Computed values

Al5CuAg2 (Cmmm, no. 65) (-2.25% biaxial strain in the (010) plane) was studied in DFT (r2SCAN), where its D(E) averaged from about 0.2 eV below to about 0.2 eV above E_F equals 0.325 states/eV per atom, its strain energy per atom equals 11.82 meV/atom and its mean in-plane normal stress in the tension-positive convention equals -5.487 GPa.
Within MS-PBEl, Ni3Si (Pm-3m, no. 221) (-1% biaxial strain in the (110) plane) is found to have a D(E) averaged from about 0.2 eV below to about 0.2 eV above E_F of 0.542 states/eV per atom, an avg. Fermi velocity v_F of 1.639 10⁵ m/s, a strain energy per atom of 2.975 meV/atom and a mean in-plane normal stress in the tension-positive convention of -4.748 GPa.
In2VF6 (C2/m) (spins alternating (001) planes) was studied in DFT (PBEsol), where its D_calc equals 4.453 g/cm3 and its ⟨d_NN⟩ equals 1.988 angstrom.
AlCu7 (Fm-3m, no. 225) was studied in HISS, where its V/N equals 12 Å3/atom.
Within DFT (r2SCAN), RuV7 (I4/mmm, no. 139) (-1.5% uniaxial strain along [001]) is found to have a V/N of 13 Å3/atom.
TiTaNiSi3 (Amm2) was studied in MACE-MPA-0 (machine-learned potential), where its V/N equals 14 Å3/atom.
Within hybrid DFT (HSE06), PuTl3 (Pm-3m) (+4.5% biaxial strain in the (111) plane, other dimensions held) is found to have a theoretical band gap E_g of 0.0 eV.
Ni2Ca2O5 (P4/mmm, no. 123) was studied in DFT (LDA), where its V/N equals 11 Å3/atom.